Computed values

rutile TiO2 with 1 Si for Ti in 8 formula units ((110) film clamped to the lattice of SnO2, space group P1, the ideal rutile cell's axes a ≤ b, single domain at 0 K and fixed strain) was studied in r²SCAN+rVV10 with PBEsol's Born charges and ε∞ (remark: this method missed its lab check; for one orientation of the dopants; the cell is polar, so this may be a frozen ferroelectric's response; undoped rutile TiO2 comes out much too soft), where its lowest principal static permittivity equals 32.3, its middle principal static permittivity equals 45.2 and its highest principal static permittivity equals 52.1.
RP-phase Ba₃Zr₂O₇ ((001) film at 0% biaxial strain, space group Cmcm, the ideal Ruddlesden-Popper cell's axes a ≤ b, single domain at 0 K and fixed strain) was studied in DFT-LDA (remark: not checked against measurements; functionals give different space groups), where its lowest principal static permittivity equals 24.2, its middle principal static permittivity equals 42.1 and its highest principal static permittivity equals 53.1.
perovskite-phase AgTaO₃ (single-domain R3̄c phase at 0 K, strain fixed at the stress-free geometry, pseudocubic a ≤ b ≤ c) was studied in DFT-LDA (remark: the same calculation in r2SCAN+rVV10 missed its lab check; the soft mode is very sensitive to the pseudopotentials), where its lowest principal static permittivity equals 187, its middle principal static permittivity equals 202 and its highest principal static permittivity equals 276.
rutile TiO2 with 1 Sr for Ti and 2 F for O in 16 formula units (lowest arrangement found, stress-free, space group P1, the ideal rutile cell's axes a ≤ b, single domain at 0 K and fixed strain) was studied in DFT-LDA (remark: the same calculation in r2SCAN+rVV10 missed its lab check; the rutile cell can't hold a distortion that may lower it; the cell is polar, so this may be a frozen ferroelectric's response; undoped rutile TiO2 comes out much too soft), where its lowest principal static permittivity equals 86.9, its middle principal static permittivity equals 271 and its highest principal static permittivity equals 321.
perovskite-phase CaTiO₃ ((111) film clamped to the lattice of SrRuO3, space group Pc, pseudocubic axes a ≤ b ≤ c, single domain at 0 K and fixed strain) was studied in DFT-LDA (remark: the same calculation in r2SCAN+rVV10 missed its lab check; the cell is polar, so this may be a frozen ferroelectric's response; r2SCAN+rVV10 overestimates undoped CaTiO3's permittivity), where its lowest principal static permittivity equals 116, its middle principal static permittivity equals 205 and its highest principal static permittivity equals 205.
Within DFT (PBEsol), rutile TiO2 with 1 Be for Ti and 2 interstitial H in 16 formula units (lowest arrangement found, stress-free, space group P1, the ideal rutile cell's axes a ≤ b, single domain at 0 K and fixed strain) (remark: the same calculation in r2SCAN+rVV10 missed its lab check; the rutile cell is partly reconstructed; the rutile cell can't hold a distortion that may lower it; the cell is polar, so this may be a frozen ferroelectric's response; undoped rutile TiO2 comes out much too soft) is found to have a lowest principal static permittivity of 101, a middle principal static permittivity of 114 and a highest principal static permittivity of 307.
TiO₂ in the rutile structure with Te occupying 1 of the Ti sites in 8 formula units (stress-free, space group Cm, the ideal rutile cell's axes a ≤ b, single domain at 0 K and fixed strain) was studied in DFT (PBEsol) (remark: the same calculation in r2SCAN+rVV10 missed its lab check; functionals disagree over twofold along one direction; functionals disagree on whether it's polar; the cell is polar, so this may be a frozen ferroelectric's response; the gap is narrow, which makes responses unsure; undoped rutile TiO2 comes out much too soft), where its lowest principal static permittivity equals 188, its middle principal static permittivity equals 199 and its highest principal static permittivity equals 489.
Within DFT-LDA, a (110) superlattice of rock-salt MgO and BeO (2 and 2 cation planes in turn, stress-free, space group P1, pseudocubic axes a ≤ b, single domain at 0 K and fixed strain) (remark: not checked against measurements; the rock-salt cell is probably only metastable; r2SCAN+rVV10 misses the rise in permittivity seen in real (Be,Mg)O films) is found to have a lowest principal static permittivity of 7.38, a middle principal static permittivity of 8.62 and a highest principal static permittivity of 11.1.